{"formula": "bare Ir(111) surface", "case": "surface Ir atom (bonded to 9 Ir, and to Hf of the adsorbate; level with the adsorbate-free surface's top heavy atom) beside intact adsorbed HfCl4, coverage 0.98 per nm²", "xc": "r2SCAN ΔSCF on r2SCAN+rVV10 geometries", "remark": "its lab check passed, but had no case like this", "core-level Ir 4f7/2 binding energy (from the Fermi level, calibrated to one measured line) [eV]": 60.41, "core-level Ir 4f7/2 binding-energy shift (relative to the substrate's own line) [eV]": -0.40, "initial-state part of the Ir 4f7/2 shift (relative to the substrate's own line) [eV]": -0.58, "final-state (screening) part of the Ir 4f7/2 shift (relative to the substrate's own line) [eV]": 0.18}